First-principles data

Crystal	Space group	Functional	Onset of direct absorption at 1 per μm [eV]	Calculated onset above band gap [eV]	Onset of direct absorption at 10 per μm [eV]	Direct absorption at 589 nm [per μm]	Efficiency of an ideal solar cell 0.5 μm thick by direct absorption [%]
Cl3 Cu3 Gd1 H6 O6	P-3m1	r²SCAN shifted to the HSE06 gap	4.03	0.06	4.26	0.00	0.0
C26H36N4O8Zn	P-1	r²SCAN+rVV10 shifted to the HSE06 gap	4.32	0.01	5.03	0.00	0.0
Ba1 Br8 Mn1 Sr2	P2/m	r²SCAN+U+rVV10 shifted to the HSE06 gap	5.24	0.50	5.74	0.00	0.0
Br8 Cd2 Cs1 Sc1	C2/m	r²SCAN+rVV10 shifted to the HSE06 gap	3.90	0.42	4.42	0.00	0.1
Ac1 Co1 H6	R-3m	r²SCAN shifted to the HSE06 gap	3.64	0.05	4.15	0.00	0.7
CsZnCrCl6	P312	r²SCAN+U+rVV10 shifted to the HSE06 gap	4.29	0.05	4.49	0.00	0.0
K2 S6 Y2 Zr1	C2/m	r²SCAN+rVV10 shifted to the HSE06 gap	3.50	0.67	3.61	0.00	1.1
monoclinic copper difluoride	-	r²SCAN shifted to the HSE06 gap	4.88	0.18	4.90	0.00	0.0